Simulation summary

crystal; case; method; remark; result
vacuum-separated Hf0.5Zr0.5O2 (001) slab containing 3 cation layers and constructed from the monoclinic structure (space group P21/c); Hf and Zr in alternate planes, bare; r2SCAN on r2SCAN+rVV10 geometries; not checked against measurements; energy of the crystal that it was cut from relative to the bulk monoclinic (P21/c) phase 0.3 meV per cation
a-InGaZnO4; "O atom (bonded to 1 In, 1 Ga and 2 Zn; 3.94 Å from the defect) at an O vacancy holding one H (charge -1; as H on metal; the missing O was bonded to 1 In, 2 Ga and 1 Zn; nearest metals Ga at 2.0 Å, Zn at 2.0 Å, Ga at 2.2 Å, In at 2.4 Å and Zn at 3.3 Å)"; r2SCAN; "not checked against measurements; a learned potential made the glass; it may ionize in a larger cell; metals trap two of the electrons, and in HSE06 such forms are almost never as stable as charge +1; without the cell's charged background, about 0.2 eV higher per unit of positive charge; with the core hole its sign may differ"; "initial-state O 1s binding-energy shift (relative to its element's mean in the defect-free film) -0.81 eV; initial-state O 1s binding-energy shift (relative to the same atom without the defect) -0.03 eV"